Simulation summary

InMe3 adsorbed on fluorinated monoclinic ZrO2(-111), with 18.0 F per nm², coverage 0.75 per nm², reacted: split into InC2H6 (on F) and CH3 (on Zr), 1 In-C bond opened; HSE06-D3//r2SCAN+rVV10 (remark: not checked against measurements; the surface is metastable, as it has a lower form; other products may be lower); reactive adsorption energy from the gas (negative if exothermic) -1.48 eV
BMe3 adsorbed on α-quartz SiO2(0001) with 9.7 geminal silanols per nm², molecular adsorption, coverage 0.70 nm⁻²; rev-vdW-DF2//r2SCAN+rVV10 (remark: the same calculation in r2SCAN+rVV10 missed its lab check); adsorption energy (negative if bound) -0.32 eV
bare Ir(111) surface, O atom (in CO; bonded to C; one of 2 alike) of reacted Cr(CO)6 (split into C4CrO4 (on Ir) and 2 × CO (on Ir)), at a coverage of 0.98/nm²; PBEsol ΔSCF on r2SCAN+rVV10 geometries (remark: its lab check passed, but had no case like this; other products may be lower); core-level O 1s binding energy (from the Fermi level, calibrated to one measured line) 532.11 eV
Hf0.5Zr0.5O2 with the monoclinic P21/c crystal structure, in-plane cell vectors of the polar phase's (001) plane scaled by -3% biaxial strain, own orientation of lowest energy, one special quasi-random Hf16Zr16O64 cell; r2SCAN (remark: not checked against measurements); energy relative to the polar Pca21 film -48.6 meV per formula unit
silicon, As-Se pair (As_Si–Se_Si), defect charge of +1; r2SCAN (remark: such values missed their lab check; one k-point can split like atoms by about 0.3 eV; the frozen core may make Si's shifts 10 to 20% too large); initial-state Si 2p binding-energy shift from the perfect crystal (mean over 3 atoms 2.9 Å from the defect's centre) 1.06 eV; initial-state Si 2p binding-energy shift from the perfect crystal (mean over 3 atoms 3.3 Å from the defect's centre) 0.48 eV; initial-state Si 2p binding-energy shift from the perfect crystal (mean over 2 atoms 3.9 Å from the defect's centre) 0.40 eV; initial-state Si 2p binding-energy shift from the perfect crystal (mean over 5 atoms 4.1 Å from the defect's centre) 0.29 eV; initial-state Si 2p binding-energy shift from the perfect crystal (mean over 3 atoms 4.6 Å from the defect's centre) 0.26 eV
trigonal V6C5; RPBE//rev-vdW-DF2 (remark: not checked against measurements); formation energy -0.6 eV/atom
the reaction Al(Me-amd)(C2H5)* → Al(Me-amd)* + C2H5* on Al/Co-terminated CoAl(110), Me-amd: N,N'-dimethylacetamidinate; harmonic transition-state theory on r2SCAN+rVV10//rev-vdW-DF2 (remark: the same calculation in rev-vdW-DF2 missed its lab check on barriers; the slab's lower magnetic state isn't used); log10 of the forward rate constant in s⁻¹ (200 °C) 11.1; log10 of the forward rate constant in s⁻¹ (300 °C) 11.6; log10 of the forward rate constant in s⁻¹ (400 °C) 11.9; log10 of the backward rate constant in s⁻¹ (300 °C, per site at unit coverages) 7.2
water-induced Si–Si bond scission in the Si(SiH3)(OH)F-SiH3 cluster model of silicon in aqueous solution, neat H₂O, associative path, 3 added explicit H₂O; ωB97M-V/C-PCM//B3LYP-D4 (remark: this method missed its lab check); Gibbs energy barrier at 25 °C (largest rise from the reactants or any minimum reached first) 90.5 kJ/mol; log10 of the Eyring rate per bond in s⁻¹ (25 °C, in pure water) -3.1
MoO2Cl2 on the (321) surface of molybdenum precovered with 7.2 CH3 species per nm², slab area 1.11 × 10⁻¹⁴ cm² per cell; r2SCAN+rVV10//rev-vdW-DF2 (remark: the same calculation in rev-vdW-DF2 missed its lab check on clean surfaces; the layer rearranges into a higher form than its reference, and a lower one may exist; an adsorbed state may be short-lived; it may split as it lands; the search may have missed a lower arrangement of the layer); change in adsorption energy from the clean surface (positive if weaker) 2.59 eV
amorphous oxide with a metal composition of In:Ga:Zn = 1:3:2, O atom (bonded to 2 Ga and 1 Zn; 2.54 Å from the defect) at an O vacancy (charge 0; the missing O was bonded to 2 In, 1 Ga and 1 Zn; nearest metals In at 1.4 Å, Ga at 1.6 Å, In at 2.5 Å, Zn at 2.6 Å and Ga at 3.7 Å); HSE06 on r2SCAN geometries (remark: such values missed their lab check; a learned potential made the glass); quadrupole coupling C_Q of ¹⁷O 4.37 MHz
bare amorphous InGaZnO4, surface In atom (bonded to 4 O, and to Cl of the adsorbate; 1.2 Å below the adsorbate-free surface's top heavy atom) beside intact adsorbed MoO2Cl2, coverage 0.86 per nm²; PBEsol ΔSCF on r2SCAN+rVV10 geometries (remark: its lab check passed, but had no case like this; one small patch, and a learned potential made the glass; partly dissociated, with a bond stretched by over 18%; its calibration, in a metal, may not carry over; at best metastable, as a reacted form is lower); core-level In 3d5/2 binding energy (from the vacuum level of the adsorbate-free surface, calibrated to one measured line) 450.63 eV
gas-phase reaction MoBr3 → MoBr2 + Br; ωB97M(2)//PBE0-D3(BJ) (remark: not checked against measurements); reaction enthalpy at 298 K 325.4 kJ/mol
gallium nitride, vacancy-H pair (v_Ga–H_i), most favourable atomic arrangement for each defect charge; HSE06 (remark: the spin is unsure; not checked against measurements); relaxation volume (charge 0) 3.2 Å³; slope of the formation energy with tensile biaxial strain in the (001) plane (charge 0) -64 meV/%; slope of the formation energy with tensile strain under uniaxial stress along [100] (charge 0, minimum over orientations) -25 meV/%; slope of the formation energy with tensile strain under uniaxial stress along [100] (charge 0, maximum over orientations) -15 meV/%
amorphous In-Ga-Zn oxide (In:Ga:Zn = 2:1:1), O atom (bonded to 1 In and 2 Ga; 2.89 Å from the defect) at an O vacancy (charge 0; the missing O was bonded to 1 In, 1 Ga and 2 Zn; nearest metals In at 1.5 Å, Ga at 1.8 Å, Zn at 1.8 Å, Zn at 2.8 Å and Ga at 3.7 Å); r2SCAN (remark: such values missed their lab check; a learned potential made the glass); quadrupole coupling C_Q of ¹⁷O 5.57 MHz; field-gradient asymmetry η 0.69
SiCl2F2 adsorbed on the Si-terminated NbSi2(10-12) surface; detailed balance with unit sticking on r2SCAN+rVV10//rev-vdW-DF2 (remark: the same calculation in rev-vdW-DF2 missed its lab check on binding energies); log10 of the desorption rate constant in s⁻¹ (200 °C) 13.0; log10 of the desorption rate constant in s⁻¹ (300 °C) 13.4; log10 of the desorption rate constant in s⁻¹ (400 °C) 13.7
tetragonal P42/nmc HfO2, in-plane lattice fixed to the polar phase's (111) plane at -1% biaxial strain, most stable orientation of this phase; r2SCAN (remark: the same calculation in r2SCAN+rVV10 missed its lab check; the tetragonal cell has distorted in this method); energy relative to the polar Pca21 film 63.4 meV per formula unit